DFT results

At the HSE06 on r2SCAN+rVV10 geometries level, polar orthorhombic (Pca21) ZrO₂ with Sr on 6.25% of the cation sites and compensating vacancies on 3.12% of the O sites ((001)-oriented film at +2% epitaxial strain, biaxial, one Zr₃₀Sr₂O₆₂ special quasirandom structure, uniform switching through the t-phase) (remark: not checked against measurements; the tetragonal structure is distorted; the reversed state isn't stable) shows a barrier height to the tetragonal (t) phase of 13.6 meV per formula unit.

According to HSE06 on r2SCAN+rVV10 geometries, Ge,Ce-codoped polar orthorhombic ZrO₂ (Pca2₁) with 6.25% Ge and 6.25% Ce on the cation sites (fully relaxed, one Zr₂₈Ge₂Ce₂O₆₄ SQS, uniform switching through the tetragonal P4_2/nmc structure) (remark: not checked against measurements; the reversed state isn't stable) has a barrier height to the tetragonal (t) phase of 1.6 meV per formula unit.